Calculated properties

Formula; Symmetry; System; Functional; Remark; Result
P42/nmc tetragonal ZrO2, Y on 6.25% of cation sites, compensating O vacancies on 1.56% of O sites; -; -3% biaxial strain relative to the polar phase's (111) plane, lowest-energy orientation for this phase, one Zr30Y2O63 SQS cell; r²SCAN+rVV10; "this method missed its lab check; the tetragonal cell is distorted, and is tetragonal only on average"; energy relative to the polar Pca21 film -43.7 meV per formula unit
an isolated pair of neutral Ca and Pt atoms; -; lowest electronic state found, relative to the separate atoms; scalar-relativistic Hartree-Fock; "not checked against measurements; lacks spin-orbit coupling, which matters here"; "interaction energy (1 Å apart) 149.3 eV; interaction energy (1.1 Å apart) 94.56 eV; interaction energy (1.2 Å apart) 60.36 eV; interaction energy (1.3 Å apart) 38.52 eV; interaction energy (1.4 Å apart) 24.53 eV; interaction energy (1.5 Å apart) 15.50 eV"
NbF5 adsorbed on α-cristobalite SiO2(101) with 4.9 × 10¹⁴ single silanols per cm²; -; molecularly adsorbed at 0.61 per nm²; rev-vdW-DF2//r²SCAN+rVV10; "the same calculation in r2SCAN+rVV10 missed its lab check; counts from the monomer, though the vapour can be largely dimers"; adsorption energy (negative if bound) -1.04 eV
Cl-terminated (-111) surface of monoclinic HfO2 with 9.2 Cl atoms per nm²; -; reaction Hf* + 4 Cl* + pyridine(g) → Hf vacancy + HfCl4(py)(g) (py = pyridine) at a top Hf atom (originally bonded to 4 O and 3 Cl), simulation cell with a 1.31 nm² cross-section parallel to the surface; RPBE//r²SCAN+rVV10; "not checked against measurements; includes the strain of a crowded layer; may include a rearrangement of the surface"; overall reaction energy per atom removed -2.92 eV
wurtzite aluminium nitride; P6_3mc; N self-interstitial paired with a H interstitial defect, charge -1, spin 1/2, about Cs symmetry, nucleus: N with 4 Al at 1.82 to 2.00 Å, 2.34 Å from the atom with the most spin; DFT-HSE06; this charge is never the stable one; "principal ¹⁴N hyperfine value (smallest in size) 22.0 MHz; principal ¹⁴N hyperfine value (middle in size) 22.2 MHz; principal ¹⁴N hyperfine value (largest in size) 39.9 MHz; core-polarization part of the isotropic ¹⁴N hyperfine coupling -5.53 MHz"
polar o-ZrO2 with 3.12% of the cations replaced by Sr and 1.56% of the O sites left vacant as compensation; -; biaxially strained (+1%) (111) film, single Zr31SrO63 SQS, coherent polarization reversal, O-crossing path through Pbcm (cation planes traversed); DFT-r2SCAN; "the same calculation in r2SCAN+rVV10 missed its lab check; real films switch at far lower fields"; "intrinsic coercive field from the path's steepest slope (forward) 16.2 MV/cm; intrinsic coercive field from the path's steepest slope (backward) 15.0 MV/cm"
an isolated pair of neutral Mg and Nb atoms; -; lowest electronic state found, head-on collision, by centre-of-mass energy; scalar-relativistic PBE0; not checked against measurements; "distance of closest approach (at 1000 eV) 0.4994 Å; distance of closest approach (at 3000 eV) 0.3274 Å"
clean CoSi2(111) with the surface stacking sequence Si/Co/Si; -; "C atom (in C8H21N2Si; bonded to 3 H and C; one of 6 alike) of reacted SiH2(NHtBu)2 (split into C8H21N2Si (on Co and Si) and H (on Co and Si)), 0.91 nm⁻² coverage"; PBEsol ΔSCF on r²SCAN+rVV10 geometries; "not checked against measurements; other products may be lower"; core-level C 1s binding-energy shift (relative to C bonded to 3 H and C in gaseous SiH2(NHtBu)2, after adding the adsorbate-free surface's work function) -0.25 eV
Si-for-Mo substitution at the CSL interface of tetragonal MoSi2(110) and WC-type TaN(0001) (N-terminated); -; single antisite per 0.71 nm², domain-matched 4:9 in surface cells, rotated 0.1°, residual strain of 2.8% and 2.5% in the TaN; RPBE; "not checked against measurements; an idealized interface, with no sites tried inside the TaN"; segregation energy from a substitutional site in bulk MoSi2 (negative if bound) (most stable site) -4.72 eV
isolated neutral Sc–I atom pair; -; lowest-lying state found, measured from the free-atom dissociation limit; scalar-relativistic LDA; not checked against measurements; "interaction energy (0.25 Å apart) 11278.7 eV; interaction energy (0.3 Å apart) 7285.1 eV; interaction energy (0.35 Å apart) 4916.3 eV; interaction energy (0.4 Å apart) 3453.3 eV; interaction energy (0.45 Å apart) 2512.4 eV; interaction energy (0.5 Å apart) 1871.8 eV"
InGaZnO4 (indium gallium zinc oxide); P2/m; O self-interstitial paired with Zn-site Mg, Ga and Zn ordered in rows, charge +1, spin 1/2, about Cs symmetry, nucleus: Ga with 5 O at 1.87 to 2.14 Å, 4.49 Å from the atom with the most spin, mean of 2 alike; DFT-HSE06; the isotropic part lacks core polarization; "principal ⁶⁹Ga hyperfine value (smallest in size) -4.85 MHz; principal ⁶⁹Ga hyperfine value (middle in size) -5.96 MHz; principal ⁶⁹Ga hyperfine value (largest in size) -6.03 MHz"
wurtzite-structure AlN containing 16.7 at.% zinc and 16.7 at.% hafnium relative to total cations; -; (0001) thin film under +1% biaxial strain, one quasirandom Al32Zn8Hf8N48 supercell; DFT (LDA); the same calculation in r2SCAN+rVV10 missed its lab check; electromechanical coupling kt² 19.5 %
an isolated pair of neutral S and Cu atoms; -; lowest electronic state found, classical scattering by the repulsive part of the potential, by centre-of-mass energy; scalar-relativistic r²SCAN; not checked against measurements; "momentum-transfer cross section (at 100 eV) 2.91 Å²; momentum-transfer cross section (at 300 eV) 1.77 Å²; momentum-transfer cross section (at 1000 eV) 0.938 Å²; momentum-transfer cross section (at 3000 eV) 0.442 Å²"
V_O in a-In-Ga-Zn-O (In:Ga:Zn = 1:2:1); -; 171-atom supercell, sample 1; DD-PBE0 + transition-state theory with r²SCAN prefactors; "a learned potential made the glass; not checked against measurements"; "log10 of the defect's diffusivity in cm²/s (at 100 °C, Fermi level at the conduction band minimum, with trapping at charge 0) -28.9; log10 of the defect's diffusivity in cm²/s (at 200 °C, Fermi level at the conduction band minimum, with trapping at charge 0) -22.7; log10 of the defect's diffusivity in cm²/s (at 300 °C, Fermi level at the conduction band minimum, with trapping at charge 0) -18.7; log10 of the defect's diffusivity in cm²/s (at 400 °C, Fermi level at the conduction band minimum, with trapping at charge 0) -15.8"
clean (10-10) surface of GaN; -; "C atom (in C2H5S; bonded to 3 H and C) of reacted EtSH (split into C2H5S (on Ga) and H (on N)), 1.01 nm⁻² coverage"; r²SCAN+rVV10; other products may be lower; "shortest bond length C-H 1.09 Å; longest bond length C-H 1.10 Å; bond length C-C 1.52 Å; height above the adsorbate-free surface's top heavy atom 2.7 Å"
perovskite SrTiO3 with 7 Hf for Ti in 8 formula units; -; one quasi-random cell, stress-free, space group P-1; DFT-PBEsol; not checked against measurements; "lowest zone-center optical phonon (40-atom cell, no LO-TO splitting) 67 cm-1; highest zone-center optical phonon (40-atom cell, no LO-TO splitting) 820 cm-1"
O interstitial in amorphous In-Ga-Zn-O (In:Ga:Zn = 2:1:3); -; at a site where it rests at charge 0 as a peroxide ion, with O bonded to In at 2.15 Å, In at 2.27 Å, and O bonded to Zn at 1.93 Å, Zn at 2.07 Å; HSE06 (relaxed in HSE06); "a learned potential made the glass; not checked against measurements, and a related check on crystals missed; one site in one model"; "transition level below conduction band (0/-1) 0.18 eV; transition level below conduction band (-1/-2) 0.95 eV; transition level above valence band (0/-2) 1.51 eV; transition level above valence band (0/-1) 1.89 eV; transition level above valence band (-1/-2) 1.13 eV"
H2S adsorbed on bare RuO2(110); -; coverage 0.85 per nm², intact; r²SCAN+rVV10; "the slab's magnetism is unchecked; the slab's magnetism is probably much exaggerated; at best metastable, as a reacted form is lower in r2SCAN+rVV10"; "shortest bond from adsorbate S to surface Ru 2.46 Å; shortest hydrogen bond (S-H···O, from the adsorbate's H to the acceptor) 1.86 Å; largest change in S-H bond length on adsorption 0.037 Å"
β-Si3N4(10-10) with 4.5 NH2 and 4.5 NH per nm²; -; -; PBEsol ΔSCF on r²SCAN+rVV10 geometries; its lab check passed, but had no case like this; "core-level Si 2p3/2 binding energy (interior line, about 4 Å deep, from the vacuum level, calibrated to one measured line) 105.45 eV; core-level N 1s binding energy (interior line, about 4 Å deep, from the vacuum level, calibrated to one measured line) 401.47 eV"
amorphous Al2O3 with 7.2 OH per nm², carrying the product of O-H* + Ru(PhEt)(Et-chd) → O-Ru(PhEt)(Et-chd·H)*; -; reaction Ru(PhEt)(Et-chd·H)* + H2 → Ru(Et-chd·H)(H2)* + PhEt (with further changes of bonds), 1.11 nm² cell, gas at 10 Pa; transition-state theory on rev-vdW-DF2//r²SCAN+rVV10; "not checked against measurements; a higher saddle may lie on the way; a lower path may exist; one patch of a glass that a learned potential made; other bonds change too; the slab has a lower form"; "log10 of the net rate per site in s⁻¹, ignoring competing reactions (150 °C) -0.4; log10 of the net rate per site in s⁻¹, ignoring competing reactions (250 °C) 0.4; log10 of the net rate per site in s⁻¹, ignoring competing reactions (350 °C) 0.9; log10 of the net rate per site in s⁻¹, ignoring competing reactions (450 °C) 1.4"
wurtzite-type Al0.75Sc0.25N with charge-balanced vacancy concentrations of 4.17% on the cation sublattice and 4.17% on the N sublattice; -; fully relaxed, single Al34Sc12N46 SQS, single domain; DFT-PBEsol; -; "elastic constant C11 272 GPa; elastic constant C12 139 GPa; elastic constant C13 108 GPa; elastic constant C33 152 GPa; elastic constant C44 91 GPa"
the aqueous equilibrium [Zn(H2O)6]²⁺ + SO3²⁻ ⇌ [Zn(SO3)(H2O)5] + H2O; -; ligand, in any protonation state: sulfite; ωB97M-V/SMD//B3LYP-D4 with 12 explicit outer waters; "this method missed its lab check; the method's mean absolute error on like measurements is 1.8 log units"; "log10 of the binding constant at 25 °C 5.9; standard Gibbs energy of reaction at 25 °C -33.5 kJ/mol"
polar o-Hf0.5Zr0.5O2 with 3.12% of the cations replaced by Ba and 1.56% of the O sites left vacant as compensation; -; fully relaxed, single Zr16Hf15BaO63 SQS; r²SCAN+rVV10; -; "volume per cation site 33.83 Å³; mean polar displacement of the anions from their fluorite sites 0.290 Å"
reaction Mo((CH3)3CN)(NH2)* → Mo((CH3)3CN)* + NH2* on Mo/N-terminated β-Mo2N(001); -; -; RPBE//rev-vdW-DF2; the program warned about an electronic state; activation barrier from the adsorbed reactant 1.29 eV